Computed values

CH$_{3}$C(O)O* → CH$_{2}$C(O)O* + H* on Rh(111)
functional: rev-vdW-DF2
C–H distance in the transition state, breaking bond: 1.48 Å
ν$_{imag}$ of the transition state (magnitude, slab frozen): 859 1/cm
q$_{Bader}$(ads) at the TS: -0.64 e
zero-point energy correction to the forward activation energy: -0.18 eV

the reaction CH3C(O)CHC(CH2)O* → CH3C(O)CHC(CH)O* + H* on Si-terminated CoSi2(111)
functional: rev-vdW-DF2
remark: the surface itself rearranges
C–H distance in the transition state, breaking bond: 1.48 Å
ν$_{imag}$ of the transition state (magnitude, slab frozen): 910 1/cm
q$_{Bader}$(ads) at the TS: -2.03 e
zero-point energy correction to the forward activation energy: -0.19 eV

the reaction cyclo[C(CHCH)CCCHCHCH]* + O* → cyclo[C(CHC)CCCHCHCH]* + OH* on Mo(321)
functional: rev-vdW-DF2
C–H distance in the transition state, breaking bond: 1.52 Å
transition-state H–O distance for the bond being formed: 1.25 Å
ν$_{imag}$ of the transition state (magnitude, slab frozen): 1458 1/cm
q$_{Bader}$(ads) at the TS: -3.24 e
zero-point energy correction to the forward activation energy: -0.11 eV

the reaction Mo(C6H6)2* → Mo(cyclo[CCHCHCHCHCH])(C6H6)* + H* on Si-terminated Mo3Si(110)
functional: rev-vdW-DF2
remark: the barrier may be too low, as DFT didn't follow the whole path
C–H distance in the transition state, breaking bond: 1.49 Å
ν$_{imag}$ of the transition state (magnitude, slab frozen): 559 1/cm
q$_{Bader}$(ads) at the TS: 0.14 e
zero-point energy correction to the forward activation energy: -0.13 eV